Compound	Space group	Method	Remark	Energy relative to the composition-weighted average of La3TaO7 and Y3TaO7 in their Cmcm forms [meV per atom]
LaY5Ta2O14	C2/m	MACE-MPA-0 (machine-learned potential)	doubtful: the cell and its end members may not have kept one structure	-14.17
La5YTa2O14	C2/m	r²SCAN	doubtful: the cell and its end members may not have kept one structure	23.60